V5Fe4P4 (space group I4/m) by r²SCAN with spin–orbit coupling -> orbital moment μL of Fe for spins parallel to the c axis 0.052 μB, μ_orb of Fe (spins ∥ a) 0.048 μB